| Crystal | Case | Method | Remark | Result |
|---|---|---|---|---|
| isolated slab with 6 metal-atom layers built from bulk P21/c ZrO2 in the (-111) orientation | bare, doped with 1 Ce for Zr per 44 Å² cell, dopants in the middle layers | LDA on r²SCAN+rVV10 geometries | not checked against measurements | E_sol(Ce) per Ce, fluorite CeO2 absorbed, monoclinic ZrO2 expelled 0.745 eV per Ce; magnitude of the change in the vacuum-level step ΔE_vac due to doping 0.05 eV |
| a free-standing (101) film of 6 cation layers cut from anatase (I41/amd) TiO2 | 2×1 cell, bare, doped with 1 Ce for Ti per 39 Å² cell, dopants in the second cation layer | r²SCAN+rVV10 | not checked against measurements | solution energy (taking up fluorite CeO2 and giving off rutile TiO2) 2.028 eV per Ce; doping-induced shift of the dopant-side vacuum level relative to the far-side vacuum level 0.00 eV |